First-principles data

## α-titanium, (10-10) in-plane biaxial strain of -0.8%
PET-MAD-S 1.6 (machine-learned potential) results
strain energy: 0.743 meV/atom
avg. in-plane stress (+ = tension): -0.841 GPa